DFT results

Formula, Symmetry, Method, Volume [Å3/atom]
CuPTe3, "P4_2/mnm, No. 136", GGA-PBEsol, 26